crystal, symmetry, theory, electronic permittivity by r2SCAN, experiment
orthorhombic CuPdSbS3, No. 19, r2SCAN, 17.29, -
raspite-type PbWO4, -, r2SCAN, 4.83, "PbWO4 (I41/a): electronic permittivity 4.3 (single crystal, in the basal plane, 293 K, infrared reflectivity oscillator fit)"
orthorhombic La3BiSe6, No. 36, r2SCAN, 7.71, -
monoclinic LaGaTe2, No. 11, r2SCAN, 13.83, -
tetragonal TiSn2O4, No. 135, r2SCAN, 6.48, -
Mg2AlAsN4, Pmn21, r2SCAN, 4.35, -
trirutile ZnSb2O6, -, r2SCAN, 4.21, -
trigonal GaGeO3, No. 162, r2SCAN, 3.71, -
monoclinic Tl2Te3, No. 15, r2SCAN, 16.19, -
cubic Tm3Sb5O12, No. 217, r2SCAN, 4.68, -
CaY2BeO5, Pna21, r2SCAN, 4.06, -
tetragonal Ag2MgGeTe4, No. 121, r2SCAN, 10.27, -
orthorhombic Y3InSe6, No. 36, r2SCAN, 7.12, -
hexagonal Ca4Mg3H14, No. 189, r2SCAN, 4.02, -
RhSbS, P213, r2SCAN, 17.52, -
scheelite-type SrMoO4, No. 88, r2SCAN, 3.45, -